Simulation summary

crystal; space group; case; theory; surface energy per unit area [J m-2]
Cs2MoOBr5; I4mm; (100) surface, 7.5 Å film; GGA-PBEsol; 0.1